Computed values

compound; symmetry; case; theory; remark; result
MoMnGaC; P3̄m1, no. 164; tin incorporated on the gallium sublattice (Sn_Ga), 1 in 8; DFT-PBEsol; -; "mean density of states in a window of roughly ±0.4 eV centred on E_F 0.522 states/eV per atom; degree of spin polarisation around E_F -27.76 %; net spin magnetization integrated over the cell 16.71 Bohr magnetons; largest local magnetic moment (spin contribution) 2.051 Bohr magnetons"
WMo₈Pt₃; P2/m, no. 10; -; HISS; -; mean density of states in a window of roughly ±0.4 eV centred on E_F 0.599 states/eV per atom
Ni2ZrGe2; P4/nmm; Al substituting for Ge (5-fold site), 1 in 16; r2SCAN+SOC; -; mean density of states in a window of roughly ±0.4 eV centred on E_F 0.511 states/eV per atom
TiCo₂Al₃; P4/mmm, no. 123; -; AM05; -; mean density of states in a window of roughly ±0.4 eV centred on E_F 0.623 states/eV per atom
Pd9GaSn2; P4/mmm; -; optPBE-vdW; -; mean density of states in a window of roughly ±0.4 eV centred on E_F 0.631 states/eV per atom
Sc₄Hf₃TaN₈; R3̄m, no. 166; oxygen incorporated on the nitrogen sublattice (O_N) (next to 3 Hf and 3 Sc), 1 in 16; DFT-PBEsol; -; mean density of states in a window of roughly ±0.4 eV centred on E_F 0.255 states/eV per atom
Sc₇In; Fm3̄m, no. 225; lutetium incorporated on the scandium sublattice (Lu_Sc) (next to 2 In and 10 Sc), 1 in 28; DFT-r2SCAN; doubtful: the average over energy may be far from the value at the Fermi level itself, and can even change the other way; mean density of states in a window of roughly ±0.4 eV centred on E_F 1.381 states/eV per atom
D022 TiAl3; I4/mmm; -; DFT (LDA); -; mean density of states in a window of roughly ±0.4 eV centred on E_F 0.456 states/eV per atom